formula & space group & method & remark & ΔE$_f$ [eV per atom] \\
\hline
Ta$_2$W$_3$Mo$_4$ & P-3m1 & LAK & doubtful: it includes the strain energy of another functional's geometry & -0.11 \\
CuGa$_3$P$_2$Se$_2$ & P-4m2 & r²SCAN+rVV10 & - & -0.53 \\
Cs$_3$RbCa$_4$As$_2$Sb$_2$ & I4mm & DFT (PBEsol) & - & -0.85 \\
InSbSSe$_2$ & P3m1 & r²SCAN+rVV10 & - & -0.51 \\
MgW$_2$Si$_2$ & P4/mbm & PET-OMat-S (machine-learned potential) & - & -0.04 \\
Co$_4$MnNi$_3$B$_4$ & Amm2 & hybrid DFT (HSE06) & - & -0.21 \\
TaNb$_3$SbN$_3$ & Cm & DFT (PBEsol) & - & -0.68 \\
HfPtS$_2$Se$_2$ & P3m1 & rVV10 & - & -0.94 \\